DFT-r2SCAN gives N in fcc Rh at the Σ = 11 symmetric tilt boundary, GB plane (113), rotation axis [1-10] (areal solute density 1/0.84 nm⁻²) (remark: not checked against measurements) an interstitial free-surface segregation energy relative to bulk Rh, solute left where the cleavage places it (negative when bound) of -1.96 eV.